## B2Hf2Ru5Si (P4/mbm)
DFT (r2SCAN) results
per-atom electron population of the occupied Hf(5d) states: 2.8
occupied Hf 5d band centre relative to E_F: -2.89 eV
per-atom electron population of the occupied Ru(4d) states: 7.3
occupied Ru 4d band centre relative to E_F: -2.73 eV
per-atom electron population of the occupied Si(3p) states: 2.7
occupied Si 3p band centre relative to E_F: -4.03 eV